DFT results

[r²SCAN with HSE06 band edges] aluminium nitride, aluminum-site cerium: spectral width of the emission at room temperature (h⁺ capture, initial q = 0) = 0.53 eV
[r²SCAN with HSE06 band edges] t-zirconium oxide, zirconium-site nickel (remark: further charges may be stable): PL band width W(300 K) for electron capture by the -1 state = 0.62 eV